Relaxed structures from a DFT study of interstitial Na at the threading mixed (a+c) dislocation in AlN (P63mc)

They can include metastable forms and reference structures, such as a clean host or a free molecule. Learned potentials proposed many of the starting structures, and made any amorphous part.

The defect in the dipole's cell (Al336N336Na, charge +1), relaxed in r2SCAN:
673
Lattice="18.421 -18.8895 1.8583 18.7425 18.8895 -2.6399 0 0 9.9566" pbc="T T T"
N 13.554 11.769 -1.666
N 22.894 11.661 -1.551
N 16.717 11.734 -1.456
Al 27.481 7.247 -1.422
N 19.834 11.697 -1.423
Al 25.935 9.863 -1.279
N 21.56 14.378 -1.279
N 15.33 14.497 -1.336
N 18.479 14.417 -1.237
Al 26.059 4.594 -1.055
Al 24.43 7.217 -1.089
Al 13.507 9.904 -1.113
Al 15.117 7.184 -0.986
Al 22.875 9.877 -1.005
Al 24.462 12.526 -1.025
N 20.389 17.099 -0.97
N 17.304 17.153 -0.95
Al 18.263 7.206 -0.88
Al 21.366 7.204 -0.913
Al 16.665 9.906 -0.926
Al 19.791 9.893 -0.888
Al 15.16 12.64 -0.902
Al 27.89 2.06 -0.769
Al 16.836 4.505 -0.795
Al 19.956 4.516 -0.771
Al 23.03 4.526 -0.848
Al 18.312 12.596 -0.782
Al 21.411 12.571 -0.821
Al 24.84 1.862 -0.68
Al 34.513 0.996 -0.631
Al 31.428 1.246 -0.647
Al 18.679 1.815 -0.58
Al 21.764 1.821 -0.608
Al 16.982 15.334 -0.576
Al 20.081 15.286 -0.568
Al 29.529 -0.399 -0.474
Al 23.579 -0.872 -0.392
Al 26.651 -0.791 -0.394
N 31.868 4.678 -0.326
Al 18.911 18.013 -0.264
Al 9.441 0.45 -0.069
Al 33.414 3.714 -0.101
N 7.099 4.416 -0.008
N 30.473 -4.333 0.121
Al 28.646 -3.491 0.125
Al 6.554 0.778 0.058
Al 3.5 0.869 0.066
Al 27.187 -6.243 0.192
Al 13.179 -3.684 0.229
N 28.962 4.666 0.306
N 8.839 7.103 0.316
Al 5.433 3.539 0.393
N 10.377 4.268 0.488
N 27.431 7.263 0.458
N 10.412 9.919 0.485
N 8.717 -4.664 0.626
Al 8.622 3.431 0.609
N 25.893 9.889 0.605
Al 11.768 -6.371 0.7
Al 30.353 -6.214 0.673
Al 30.532 3.916 0.696
Al 7.197 6.208 0.71
N 11.968 7.113 0.67
N 7.171 -7.271 0.783
N 26.044 4.57 0.824
N 24.408 7.219 0.797
N 13.527 9.933 0.797
N 32.638 -1.587 0.946
Al 29.009 6.422 0.87
N 15.129 7.183 0.924
N 22.847 9.893 0.887
N 24.409 12.565 0.862
Al 10.255 -9.015 0.965
Al 10.272 -3.873 0.991
N 13.678 4.406 0.97
N 23.038 4.513 1.043
N 18.269 7.205 1.022
N 21.362 7.203 0.981
Al 27.468 9.019 1.03
N 16.668 9.918 0.979
N 19.779 9.905 1.01
N 15.162 12.662 1.001
N 27.948 1.971 1.111
N 16.855 4.489 1.112
N 19.972 4.504 1.128
Al 10.362 6.118 1.055
N 18.288 12.618 1.119
N 21.372 12.599 1.074
Al 8.744 -6.412 1.195
N 5.82 -4.573 1.162
Al 32.278 -3.413 1.164
N 31.457 1.356 1.245
N 24.869 1.833 1.216
Al 11.936 8.961 1.222
N 34.513 1.029 1.271
N 12.501 1.608 1.331
N 15.606 1.758 1.314
N 18.701 1.798 1.321
N 21.789 1.804 1.292
Al 25.976 6.358 1.297
N 20.02 15.321 1.33
N 16.921 15.355 1.323
N 29.546 -0.498 1.376
Al 27.609 3.761 1.38
Al 13.557 6.248 1.429
Al 24.407 8.992 1.364
Al 13.535 11.759 1.409
N 7.792 -1.968 1.497
N 20.52 -0.908 1.526
N 23.6 -0.895 1.505
N 26.66 -0.825 1.495
Al 12.16 3.433 1.545
Al 22.925 6.31 1.538
Al 15.088 9.004 1.476
Al 22.912 11.655 1.539
N 4.725 -1.834 1.606
N 11.319 -1.333 1.631
N 14.352 -0.999 1.632
N 17.437 -0.921 1.565
Al 34.275 -0.794 1.635
Al 24.607 3.642 1.631
Al 16.719 6.304 1.603
Al 19.84 6.308 1.635
Al 18.229 9.004 1.59
Al 21.334 8.99 1.553
Al 16.706 11.713 1.615
N 18.853 18.051 1.632
N 22.326 -14.385 1.715
N 19.209 -14.337 1.727
Al 7.383 -3.749 1.725
N 19.243 -3.616 1.75
N 22.341 -3.616 1.728
Al 15.322 3.575 1.72
Al 21.546 3.612 1.747
Al 19.835 11.684 1.657
Al 15.291 14.442 1.722
N 25.471 -3.587 1.782
Al 31.303 -0.503 1.785
N 9.413 0.483 1.793
Al 18.451 3.608 1.775
N 33.388 3.783 1.767
Al 18.457 14.388 1.837
Al 21.548 14.356 1.804
N 16.154 -14.27 1.88
N 20.935 -11.685 1.873
N 24.084 -11.733 1.937
N 22.553 -9.018 1.937
N 20.942 -6.317 1.874
N 24.07 -6.319 1.915
N 16.174 -3.637 1.859
N 6.561 0.819 1.947
Al 23.37 0.923 1.928
Al 26.475 1.015 1.864
Al 29.607 1.46 1.935
Al 18.85 -17.975 1.952
N 17.836 -11.645 1.968
N 19.432 -8.992 1.956
N 17.844 -6.311 1.957
Al 4.397 -3.643 1.981
N 28.66 -3.46 2.013
Al 14.127 0.829 2.01
N 3.514 0.897 1.964
Al 17.196 0.893 1.989
Al 20.28 0.905 1.969
Al 33.058 2.001 2.031
N 16.343 -8.982 2.124
N 25.7 -9.023 2.067
N 27.226 -6.264 2.099
N 13.153 -3.761 2.095
Al 17.289 17.12 2.121
Al 20.366 17.073 2.106
Al 20.736 -15.293 2.216
N 14.767 -11.609 2.234
N 14.779 -6.343 2.178
Al 19.015 -1.804 2.204
Al 22.095 -1.798 2.175
Al 25.182 -1.758 2.178
Al 28.278 -1.605 2.194
Al 11.173 0.519 2.178
Al 17.668 -15.252 2.295
Al 15.946 -1.828 2.279
Al 9.488 -1.492 2.334
Al 6.345 -1.017 2.28
Al 3.246 -0.923 2.339
N 5.455 3.574 2.3
Al 19.376 -12.577 2.45
Al 22.476 -12.614 2.428
N 13.268 -8.973 2.438
Al 17.739 -4.508 2.449
Al 20.812 -4.506 2.373
Al 23.927 -4.494 2.392
Al 12.9 -1.971 2.392
Al 20.985 -9.9 2.512
Al 19.406 -7.199 2.522
Al 22.508 -7.209 2.495
Al 27.094 -4.412 2.531
N 8.638 3.438 2.5
N 30.403 3.689 2.462
Al 16.32 -12.532 2.634
Al 17.902 -9.877 2.614
Al 24.107 -9.927 2.562
Al 25.647 -7.191 2.608
N 11.715 -6.342 2.579
N 30.414 -6.156 2.554
Al 14.719 -4.553 2.648
N 7.226 6.228 2.619
N 11.725 -11.594 2.652
Al 16.345 -7.203 2.686
Al 8.194 1.592 2.654
Al 5.114 1.744 2.66
Al 2.035 1.805 2.664
N 28.957 6.368 2.749
Al 27.244 -9.949 2.768
N 10.205 -8.992 2.846
N 10.144 -3.658 2.762
Al 31.954 4.599 2.785
Al 14.84 -9.853 2.869
Al 28.782 -7.131 2.913
N 27.423 8.988 2.912
Al 13.295 -12.476 3.021
Al 13.297 -7.207 3.002
N 32.189 -3.441 3.031
N 10.418 6.123 2.977
N 8.688 -6.359 3.074
Al 11.704 -4.553 3.096
Al 30.451 -4.31 3.134
Al 7.102 4.376 3.055
N 11.971 8.955 3.137
N 27.517 3.684 3.243
N 25.926 6.323 3.183
Al 11.789 -9.848 3.253
N 13.584 6.238 3.339
N 24.37 8.974 3.252
N 13.553 11.779 3.319
Al 10.263 -7.244 3.441
N 12.14 3.446 3.437
Al 29.082 4.629 3.423
N 22.886 6.288 3.432
Al 8.808 7.087 3.376
N 15.103 9.007 3.384
N 21.314 8.985 3.448
N 22.893 11.661 3.428
N 34.22 -0.769 3.525
N 24.545 3.605 3.521
N 16.715 6.293 3.507
N 19.817 6.293 3.534
N 18.225 9.007 3.493
Al 10.378 9.907 3.549
N 16.714 11.733 3.525
N 7.281 -3.663 3.59
N 15.299 3.557 3.627
N 21.499 3.582 3.646
Al 10.416 4.289 3.57
Al 27.483 7.245 3.556
N 19.834 11.697 3.556
N 15.317 14.485 3.635
Al 8.836 -4.623 3.744
N 31.286 -0.528 3.658
N 18.417 3.585 3.678
Al 11.946 7.112 3.728
Al 25.936 9.862 3.699
N 18.476 14.415 3.74
N 21.559 14.378 3.698
N 23.32 0.887 3.829
N 26.42 0.982 3.762
N 29.545 1.359 3.822
Al 13.504 9.913 3.841
N 18.859 -17.948 3.853
Al 7.219 -7.252 3.881
N 4.324 -3.597 3.872
N 14.099 0.795 3.905
N 17.16 0.861 3.888
N 20.235 0.872 3.87
N 33.033 2.052 3.911
Al 26.058 4.594 3.921
Al 24.43 7.218 3.889
Al 32.628 -1.65 4.009
Al 13.654 4.443 4.031
Al 15.116 7.186 3.987
Al 16.662 9.905 4.048
Al 22.875 9.877 3.973
Al 24.462 12.525 3.953
N 20.386 17.099 4.008
N 17.3 17.151 4.023
N 20.75 -15.268 4.119
N 18.971 -1.838 4.102
N 22.052 -1.832 4.074
N 25.14 -1.793 4.075
N 28.225 -1.637 4.081
N 11.152 0.55 4.053
Al 23.027 4.528 4.128
Al 18.262 7.206 4.097
Al 21.365 7.204 4.064
Al 19.79 9.893 4.089
Al 15.151 12.635 4.065
N 17.669 -15.226 4.19
N 15.903 -1.867 4.175
N 9.428 -1.385 4.236
N 6.283 -0.963 4.183
N 3.184 -0.878 4.239
Al 27.882 2.05 4.205
Al 16.835 4.506 4.182
Al 19.955 4.516 4.207
Al 18.31 12.595 4.193
Al 21.41 12.571 4.156
N 19.374 -12.56 4.346
N 22.489 -12.592 4.331
Al 5.834 -4.595 4.261
N 17.695 -4.538 4.342
N 20.778 -4.531 4.272
N 23.902 -4.518 4.296
N 12.879 -2.026 4.27
Al 34.494 0.988 4.343
Al 31.407 1.263 4.302
Al 24.829 1.87 4.291
N 20.98 -9.893 4.412
N 19.381 -7.209 4.418
N 22.499 -7.218 4.399
N 27.072 -4.452 4.422
Al 12.502 1.671 4.402
Al 15.588 1.787 4.389
Al 18.677 1.815 4.397
Al 21.759 1.822 4.369
Al 16.976 15.332 4.383
Al 20.08 15.285 4.407
N 16.301 -12.512 4.52
N 17.88 -9.872 4.506
N 24.12 -9.921 4.47
N 25.661 -7.203 4.522
N 14.656 -4.59 4.531
Al 29.551 -0.459 4.475
N 8.141 1.657 4.545
Al 17.382 -17.034 4.58
N 16.302 -7.218 4.575
Al 7.74 -2.043 4.597
Al 17.418 -0.898 4.643
Al 20.493 -0.89 4.604
Al 23.565 -0.872 4.585
Al 26.609 -0.763 4.552
N 1.984 1.845 4.562
N 5.069 1.791 4.559
N 27.278 -9.953 4.684
Al 4.696 -1.866 4.684
Al 11.29 -1.214 4.726
Al 14.338 -0.957 4.709
N 31.867 4.677 4.65
Al 18.909 18.012 4.711
Al 19.249 -14.368 4.81
Al 22.348 -14.414 4.789
N 14.8 -9.864 4.756
N 28.832 -7.133 4.827
Al 19.225 -3.598 4.829
Al 22.311 -3.598 4.802
N 13.246 -12.509 4.899
N 13.239 -7.236 4.885
Al 16.171 -3.611 4.945
Al 25.425 -3.558 4.858
Al 9.44 0.449 4.91
Al 33.413 3.713 4.875
Al 16.214 -14.306 4.972
Al 20.949 -11.696 4.952
Al 24.077 -11.745 5.006
Al 19.442 -8.989 5.038
Al 22.545 -9.015 5.012
Al 17.848 -6.297 5.04
Al 20.931 -6.304 4.951
Al 24.044 -6.301 4.988
N 11.619 -4.634 4.963
N 30.368 -4.272 5.027
Al 28.55 -3.407 5.041
Al 6.552 0.778 5.036
Al 3.497 0.869 5.044
N 7.098 4.416 4.97
Al 17.872 -11.657 5.054
N 11.741 -9.876 5.134
Al 25.676 -9.022 5.135
Al 16.37 -8.979 5.213
Al 27.181 -6.228 5.178
Al 13.179 -3.685 5.207
Al 14.821 -11.631 5.328
N 10.204 -7.277 5.32
Al 14.8 -6.322 5.272
N 28.968 4.666 5.284
N 8.839 7.102 5.294
Al 5.432 3.539 5.371
N 27.432 7.263 5.435
Al 13.312 -8.983 5.533
N 10.375 4.266 5.465
N 10.414 9.915 5.466
Al 30.36 -6.13 5.559
N 8.717 -4.665 5.604
Al 8.62 3.429 5.586
N 11.965 7.102 5.647
N 25.894 9.889 5.583
Al 11.768 -6.372 5.678
Al 30.537 3.911 5.678
Al 7.196 6.208 5.688
Al 11.786 -11.62 5.75
N 7.171 -7.271 5.761
N 26.042 4.576 5.801
Al 29.011 6.422 5.847
N 24.407 7.22 5.775
N 13.544 9.87 5.76
N 24.41 12.565 5.84
Al 10.256 -9.016 5.944
N 32.611 -1.608 5.93
N 13.678 4.402 5.948
N 15.135 7.166 5.9
N 22.847 9.893 5.865
Al 10.273 -3.873 5.969
N 23.033 4.519 6.02
Al 10.359 6.114 6.033
N 18.27 7.202 6
N 21.361 7.205 5.959
Al 27.469 9.019 6.008
N 16.668 9.91 5.957
N 19.779 9.904 5.988
N 15.162 12.651 5.991
N 5.82 -4.573 6.141
Al 32.235 -3.456 6.066
N 27.934 1.98 6.089
N 16.856 4.484 6.09
N 19.97 4.505 6.106
N 18.291 12.618 6.097
N 21.373 12.599 6.052
Al 8.744 -6.412 6.173
N 34.499 1.026 6.249
N 31.446 1.414 6.202
N 24.845 1.856 6.19
Al 11.933 8.942 6.198
N 12.5 1.606 6.309
N 15.604 1.757 6.292
N 18.698 1.797 6.299
N 21.779 1.807 6.27
Al 25.976 6.362 6.275
Al 24.407 8.993 6.342
N 20.033 15.322 6.307
N 16.963 15.364 6.291
N 26.548 -0.738 6.436
N 29.547 -0.497 6.36
Al 27.61 3.772 6.352
Al 13.558 6.241 6.407
Al 13.587 11.632 6.375
N 17.329 -16.996 6.477
N 7.792 -1.968 6.475
N 17.433 -0.922 6.543
N 20.509 -0.907 6.504
N 23.568 -0.887 6.482
Al 12.159 3.431 6.524
Al 22.923 6.314 6.517
Al 15.101 8.973 6.458
Al 21.335 8.99 6.532
Al 22.913 11.655 6.517
N 4.724 -1.834 6.584
N 11.318 -1.334 6.609
N 14.35 -0.999 6.611
Al 34.268 -0.806 6.597
Al 24.599 3.656 6.611
Al 16.723 6.296 6.583
Al 19.841 6.307 6.613
Al 18.232 9 6.569
Al 16.719 11.701 6.596
Al 19.839 11.682 6.635
N 18.867 18.053 6.61
N 22.325 -14.385 6.693
N 19.207 -14.338 6.706
Al 7.384 -3.749 6.702
N 19.235 -3.616 6.728
N 22.32 -3.616 6.706
Al 31.34 -0.407 6.695
Al 15.321 3.573 6.699
Al 21.543 3.614 6.726
N 33.388 3.793 6.747
Al 15.393 14.441 6.711
N 16.171 -3.637 6.838
N 25.405 -3.576 6.761
N 28.36 -3.285 6.829
N 9.412 0.483 6.772
Al 26.44 1.066 6.847
Al 18.45 3.607 6.754
Al 18.482 14.386 6.816
Al 21.555 14.356 6.783
Al 18.843 -17.977 6.93
N 16.152 -14.27 6.857
N 20.934 -11.685 6.852
N 24.084 -11.732 6.916
N 17.836 -11.645 6.946
N 19.432 -8.993 6.935
N 22.552 -9.019 6.916
N 17.842 -6.311 6.935
N 20.939 -6.319 6.853
N 24.065 -6.319 6.895
N 6.56 0.819 6.925
N 3.513 0.897 6.942
Al 20.275 0.906 6.948
Al 23.358 0.93 6.906
Al 29.592 1.472 6.908
N 25.701 -9.019 7.046
Al 4.397 -3.643 6.959
Al 14.126 0.828 6.988
Al 17.194 0.893 6.968
Al 33.06 2.017 7.012
N 16.343 -8.982 7.102
N 27.229 -6.237 7.09
N 13.151 -3.761 7.074
Al 28.096 -1.501 7.083
Al 17.314 17.123 7.104
Al 20.376 17.073 7.085
Al 20.734 -15.294 7.194
N 14.767 -11.609 7.213
N 14.779 -6.344 7.156
Al 19.008 -1.805 7.183
Al 22.079 -1.798 7.154
Al 25.139 -1.747 7.152
Al 11.172 0.518 7.157
Al 17.665 -15.254 7.272
Al 15.944 -1.828 7.258
Al 9.487 -1.493 7.312
Al 6.345 -1.018 7.258
Al 3.245 -0.923 7.316
N 5.455 3.574 7.278
Al 19.376 -12.578 7.428
Al 22.476 -12.614 7.406
N 13.268 -8.973 7.416
Al 17.736 -4.509 7.428
Al 20.801 -4.508 7.352
Al 23.901 -4.494 7.372
Al 12.898 -1.972 7.37
N 30.4 3.702 7.445
Al 20.985 -9.901 7.49
Al 24.108 -9.925 7.54
Al 19.405 -7.2 7.5
Al 22.506 -7.211 7.473
N 30.482 -6.249 7.499
Al 27.063 -4.362 7.494
N 8.637 3.438 7.478
Al 16.32 -12.532 7.612
N 11.725 -11.593 7.63
Al 17.902 -9.878 7.592
Al 25.65 -7.183 7.582
N 11.715 -6.342 7.557
Al 14.717 -4.554 7.626
Al 8.194 1.592 7.632
Al 5.113 1.744 7.638
Al 2.034 1.804 7.641
N 7.226 6.227 7.597
Al 27.243 -9.949 7.745
Al 16.344 -7.204 7.665
N 10.144 -3.658 7.74
N 28.955 6.373 7.727
Al 14.84 -9.854 7.848
N 10.205 -8.992 7.824
Na 30.207 -2.449 7.819
Al 31.951 4.607 7.766
Al 28.794 -7.131 7.874
N 27.423 8.989 7.891
Al 13.295 -12.477 7.999
Al 13.297 -7.207 7.98
N 32.269 -3.498 7.988
Al 7.102 4.376 8.033
N 10.418 6.122 7.956
N 8.688 -6.359 8.052
Al 11.703 -4.553 8.074
N 11.975 8.955 8.115
Al 11.789 -9.848 8.231
N 27.517 3.685 8.219
N 25.926 6.323 8.161
N 24.37 8.974 8.23
N 13.585 6.237 8.318
Al 10.263 -7.244 8.419
Al 30.995 -4.755 8.402
N 12.14 3.445 8.416
Al 29.079 4.636 8.401
N 22.887 6.287 8.411
Al 8.807 7.086 8.355
N 15.103 9.005 8.367
N 21.314 8.985 8.427
N 34.254 -0.757 8.493
N 24.548 3.602 8.503
N 16.715 6.292 8.487
N 19.817 6.293 8.513
N 18.225 9.006 8.471
Al 10.377 9.9 8.525
N 7.282 -3.663 8.568
N 31.293 -0.545 8.602
N 15.3 3.557 8.605
N 21.501 3.582 8.625
Al 10.418 4.29 8.55
Al 8.837 -4.623 8.722
N 18.418 3.584 8.657
Al 11.947 7.112 8.709
N 18.855 -17.949 8.83
N 4.328 -3.597 8.85
N 20.239 0.872 8.849
N 23.327 0.886 8.808
N 26.438 0.972 8.754
N 29.565 1.38 8.802
Al 7.22 -7.252 8.859
N 14.1 0.795 8.884
N 17.161 0.861 8.867
N 33.039 2.046 8.893
N 28.277 -1.639 9.033
Al 32.692 -1.587 9.023
N 11.153 0.55 9.031
Al 13.655 4.443 9.01
N 20.749 -15.268 9.097
N 18.975 -1.838 9.082
N 22.062 -1.831 9.056
N 25.165 -1.789 9.059
N 17.667 -15.226 9.168
Al 5.837 -4.596 9.239
N 12.88 -2.026 9.249
N 15.905 -1.867 9.154
N 9.429 -1.385 9.215
N 6.285 -0.963 9.161
N 3.19 -0.877 9.216
N 19.374 -12.56 9.325
N 22.489 -12.592 9.309
N 17.697 -4.537 9.321
N 20.783 -4.529 9.252
N 23.917 -4.516 9.282
N 20.981 -9.893 9.39
N 24.121 -9.92 9.448
N 19.382 -7.208 9.396
N 22.501 -7.216 9.377
N 27.127 -4.435 9.435
Al 12.502 1.671 9.38
Al 15.589 1.786 9.368
N 16.302 -12.51 9.498
N 17.88 -9.871 9.484
N 25.664 -7.201 9.496
N 14.657 -4.589 9.51
N 8.143 1.657 9.523
N 1.989 1.846 9.54
N 5.071 1.792 9.537
Al 17.378 -17.036 9.554
N 16.302 -7.218 9.553
Al 7.742 -2.044 9.575
Al 17.42 -0.898 9.622
Al 20.499 -0.89 9.583
N 27.277 -9.954 9.662
N 14.8 -9.863 9.734
Al 4.7 -1.867 9.662
Al 11.291 -1.214 9.705
Al 14.339 -0.957 9.687
Al 19.248 -14.369 9.788
Al 22.348 -14.414 9.767
N 28.843 -7.137 9.793
Al 19.228 -3.598 9.808
Al 22.319 -3.597 9.782
Al 25.448 -3.556 9.836
N 13.246 -12.504 9.878
Al 20.949 -11.696 9.93
N 13.239 -7.235 9.864
Al 20.932 -6.304 9.93
N 11.619 -4.633 9.942
Al 16.173 -3.611 9.923
Al 16.216 -14.303 9.951
Al 17.872 -11.656 10.033
Al 24.077 -11.745 9.984
Al 19.443 -8.988 10.016
Al 22.546 -9.014 9.99
Al 17.849 -6.297 10.019
Al 24.047 -6.302 9.967
N 11.741 -9.874 10.112
Al 25.675 -9.022 10.113
Al 16.37 -8.978 10.191
Al 14.822 -11.629 10.306
N 10.204 -7.276 10.298
Al 14.801 -6.322 10.25
Al 13.312 -8.982 10.511
Al 11.785 -11.617 10.729
N 17.338 -16.993 11.452
